Formula, Space group, System, expt., Functional, Remark, Result
GaSb3As4, "P-3m1, no. 164", -, -, HSE06, -, D(E) averaged from about 0.2 eV below to about 0.2 eV above EF 0.322 states/eV per atom
Rh3PtGa2, "P2/m, no. 10", "biaxial ε∥ = +2%, (001) plane", -, HISS, -, "D(E) averaged from about 0.2 eV below to about 0.2 eV above EF 0.433 states/eV per atom; strain energy Es 12.78 meV/atom; average in-plane normal stress (+ tensile, − compressive) 6.650 GPa"
SnWS3Se, P3m1, -, -, MS-PBEl, -, D(E) averaged from about 0.2 eV below to about 0.2 eV above EF 0.266 states/eV per atom
Al5P4Sb, I-4, -, -, TPSS, -, V/N 22 Å^3/atom
AgLiCdSiS4, "I-4, no. 82", -, -, PBEsol, without LO-TO splitting, highest optical phonon frequency at Γ 512 cm-1
Mg3Sc2Fe, "P4/mmm, no. 123", -, -, r2SCAN-L, -, D(E) averaged from about 0.2 eV below to about 0.2 eV above EF 0.442 states/eV per atom
HgMg3Te3Se, "Pm, no. 6", -, -, LDA, -, vL (polycrystal) 3.469 km/s; S-wave velocity of the polycrystalline material 1.636 km/s; θD from elastic constants 175.0 K
L12 scandium trialuminide, -, -, -, TM, -, D(E) averaged from about 0.4 eV below to about 0.4 eV above EF 0.325 states/eV per atom
lithium nitrate, "R-3c, no. 167", -, "formation enthalpy = -483.1 kJ/mol, or -1.001 eV/atom (298 K)", SevenNet-l3i5 (machine-learned potential), -, enthalpy of formation -1.0 eV/atom
ScAsS4, "P-1, no. 2", -, -, r2SCAN+D3(BJ), -, V/N 23 Å^3/atom
V3B4, Immm, on the lattice of Mo3B4, -, vdW-DF-cx, -, D(E) averaged from about 0.2 eV below to about 0.2 eV above EF 0.494 states/eV per atom
TiAgAl, "P63/mmc, no. 194", in the TiPdAl lattice, -, HSE06, -, minimum optical phonon frequency ω_min at the Γ point (imaginary modes negative) 75.49 cm-1
HfTaPt10, "C2/m, no. 12", "-3% equibiaxial strain in (001), other strain components zero", -, r2SCAN, without LO-TO splitting, highest optical phonon frequency at Γ 213 cm-1
1T-tantalum diselenide, -, under uniaxial strain of +1.6% in the [11-20] direction, -, r2SCAN+D3(BJ), -, strain averaged over the two transverse directions -0.314 %
Zr3N, "P6322, no. 182", -, -, r2SCAN, -, density ρ 6.522 g/cm3; mean nearest-neighbour distance 2.267 angstrom; lattice parameter along the a axis 5.665 angstrom; c-axis length 5.270 angstrom; mean distance between the zirconium site and the 2 closest atoms 2.267 angstrom
Sr3Ga3Ge2SbO14, "P321, no. 150", "biaxial ε∥ = +1.5%, (0001) plane", -, PBEsol, without LO-TO splitting, highest optical phonon frequency at Γ 791 cm-1
Ag2HgSnS4, I-42m, -, -, PBEsol, -, bulk elastic modulus 62 GPa
LiHIBr, Cm, -, -, r2SCAN, -, V/N 27 Å^3/atom
HgIn4P4Se, "R3m, no. 160", -, -, PBEsol, -, V/N 26 Å^3/atom
gallium, "P-1, no. 2", -, -, SG4, -, D(E) averaged from about 0.4 eV below to about 0.4 eV above EF 0.364 states/eV per atom
Cd2GeSiAs4, "I-4, no. 82", P = 6 GPa, -, r2SCAN, without LO-TO splitting, highest optical phonon frequency at Γ 416 cm-1
VNiGa2, "P4/mmm, no. 123", -, -, PBEsol, -, "orientation-averaged ρλ product 12.05 10⁻¹⁶ Ω m²; product of resistivity and electron mean free path in the ab plane 12.51 10⁻¹⁶ Ω m²; bulk resistivity × MFP, c direction 11.22 10⁻¹⁶ Ω m²; Poisson's ratio (Voigt–Reuss–Hill average) 0.335; vL (polycrystal) 5.604 km/s; S-wave velocity of the polycrystalline material 2.793 km/s"
Ru5Ge, "P-3m1, no. 164", -, -, PBEsol, -, V/N 14 Å^3/atom
Cs3RbAs4H4, "P1, no. 1", -, -, r2SCAN+D4, -, enthalpy of formation -0.4 eV/atom
Ti2NiPd2, "Cm, no. 8", -, -, r2SCAN, doubtful: it relaxed to a cell whose proportions differ from the given one's by over 8%, D(E) averaged from about 0.4 eV below to about 0.4 eV above EF 0.770 states/eV per atom; polycrystalline shear modulus in the Voigt-Reuss-Hill approximation 43.03 GPa; Hill-averaged Young's modulus 119.1 GPa; highest phonon frequency at q = 0 for the cell used in the calculation 296.5 cm-1; ΔE_mix vs. C2/m Ti2Ni3 and C2/m Ti2Pd3 21.35 meV/atom; Poisson's ratio (Voigt–Reuss–Hill average) 0.384
AgNi7, "P4/mmm, no. 123", -, -, LDA, doubtful: it includes the strain energy of another functional's geometry, enthalpy of formation 0.1 eV/atom
gamma-titanium aluminide, -, -, -, GAM, -, minimum optical phonon frequency ω_min at the Γ point (imaginary modes negative) 296.8 cm-1
TaAu5, P4/mmm, -, -, WC, -, V/N 17 Å^3/atom
B5N2P2As, "I-4m2, no. 119", P = 2.5 GPa, -, B3PW91, -, calculated minimum direct energy gap 1.568 eV
MoGeO2, "R-3m, no. 166", -, -, HSE12s, -, V/N 11 Å^3/atom
In2Al3As5, "I-4m2, no. 119", P = 1 GPa, -, PET-MAD-S 1.6 (machine-learned potential), -, V/N 25 Å^3/atom
RbBiSTe, "R3m, no. 160", -, -, vdW-DF3-opt2, -, enthalpy of formation -0.8 eV/atom